Ga4BiSb3 (P-43m, cubic) by r2SCAN+rVV10 → modulus of rigidity (G) 32 GPa, Young's modulus E 80 GPa
BaGdFe4O7 (P2_1, monoclinic) by r2SCAN+U → modulus of rigidity (G) 33 GPa, Young's modulus E 90 GPa
Sc4Bi3Se (R-3m, rhombohedral) by r²SCAN → modulus of rigidity (G) 40 GPa, Young's modulus E 100 GPa
ordered In0.875Al0.125P (F-43m, cubic) by r²SCAN → modulus of rigidity (G) 36 GPa, Young's modulus E 92 GPa
ScNb2C3 (Pnma, orthorhombic) by r²SCAN → modulus of rigidity (G) 201 GPa, Young's modulus E 482 GPa
LiSr3Al (Cmcm) by r2SCAN+rVV10 → modulus of rigidity (G) 14 GPa, Young's modulus E 33 GPa
Ta4MoFe (P-3m1, trigonal) by r²SCAN → modulus of rigidity (G) 66 GPa, Young's modulus E 178 GPa
ThAsSe (P4/nmm) by r2SCAN+rVV10 → modulus of rigidity (G) 47 GPa, Young's modulus E 121 GPa
CaPrCrO4 (Cmc2_1, orthorhombic) by r2SCAN+U → modulus of rigidity (G) 85 GPa, Young's modulus E 215 GPa
orthorhombic MnCoSi by r²SCAN → modulus of rigidity (G) 93 GPa, Young's modulus E 236 GPa
Er5Ni2Sb (I4/mcm, tetragonal), no spin by r²SCAN → modulus of rigidity (G) 26.3 GPa, Young's modulus E 70.3 GPa
La6Ir3Sn (P2_1/m, monoclinic) by r²SCAN → modulus of rigidity (G) 18 GPa, Young's modulus E 49 GPa
KTlGeSe3 (C2/m, monoclinic) by r2SCAN+rVV10 → modulus of rigidity (G) 7 GPa, Young's modulus E 18 GPa
T′-Sm2CuO4 (I4/mmm) by r²SCAN → modulus of rigidity (G) 70 GPa, Young's modulus E 183 GPa
Co2TiGe (Fm-3m) by r²SCAN → modulus of rigidity (G) 99 GPa, Young's modulus E 256 GPa
Gd3Y13O24 (P1) by r²SCAN → modulus of rigidity (G) 65 GPa, Young's modulus E 169 GPa
Zr2GeTe (P6_3/mmc, hexagonal) by r²SCAN → modulus of rigidity (G) 57 GPa, Young's modulus E 145 GPa
BaSr2OsO6(O2) (P2/m, monoclinic) by r²SCAN → modulus of rigidity (G) 45 GPa, Young's modulus E 115 GPa
lanthanum gallium silicate (P3, trigonal) by r²SCAN → modulus of rigidity (G) 46 GPa, Young's modulus E 118 GPa
MgZr3Pd12 (P4/mmm, tetragonal) by r²SCAN → modulus of rigidity (G) 79 GPa, Young's modulus E 205 GPa
Ba3Ca2Si2N6 (C2/c, monoclinic) by r²SCAN → modulus of rigidity (G) 36 GPa, Young's modulus E 93 GPa
Hf5Ge3 (I4/mcm, tetragonal) by r²SCAN → modulus of rigidity (G) 58 GPa, Young's modulus E 152 GPa
ordered HgTe0.8Se0.2 (R3m, rhombohedral) by r2SCAN+rVV10 → modulus of rigidity (G) 13 GPa, Young's modulus E 35 GPa
orthorhombic lanthanum rhodate by r²SCAN → modulus of rigidity (G) 63 GPa, Young's modulus E 171 GPa